Computed values

Formula  Symmetry  System  Method  Maximum change in position of a host atom [Å]
triclinic SnSiGeO6  #1  neutral O monovacancy (site 6 of 6), periodic cell with 27 atoms  r²SCAN  0.483
tetragonal YIrCoSi2  #119  neutral H interstitial, periodic cell with 25 atoms  PBE  0.075
tetragonal Li2Fe2CS  #99  neutral O interstitial, periodic cell with 24 atoms  PBEsol  1.076
tetragonal Ca2SnPCl3  #123  neutral Cu interstitial, periodic cell with 28 atoms  PBE  0.381
cubic Li6ZnCl8  #225  neutral Cu interstitial, periodic cell with 30 atoms  PBEsol  0.206
ZrSe3  P21/m  neutral Se vacancy (site 2 of 3), 32-atom cell  PBE+D3(BJ)  1.098
monoclinic Ta6O  #12  neutral N interstitial, periodic cell with 28 atoms  PBEsol  0.241
hexagonal EuCo2Al9  #191  neutral N interstitial, periodic cell with 24 atoms  PBE  0.110
hcp Cu  -  neutral H interstitial, periodic cell with 36 atoms  PBE  0.040
tetragonal ordered Hf0.2Zr0.8N  #87  neutral N self-interstitial, periodic cell with 30 atoms  r²SCAN  0.287
trigonal ordered CuIn0.5Al0.5O2  #164  neutral O monovacancy (next to 1 Cu), periodic cell with 32 atoms  PBEsol  0.248
orthorhombic Hf3NbO8  #25  neutral O monovacancy (site 4 of 6), periodic cell with 24 atoms  PBEsol  0.274
orthorhombic Al6P5As  #25  neutral H interstitial, periodic cell with 24 atoms  PBE  0.935
M'-YTaO4  #13  neutral O monovacancy (3-fold site), periodic cell with 24 atoms  PBEsol  0.188
monoclinic ScInSi2O7  #5  neutral In self-interstitial, periodic cell with 33 atoms  r²SCAN  0.745
ZnSiN2  P3m1  neutral Zn-on-Si antisite, 36-atom cell  PBE  0.248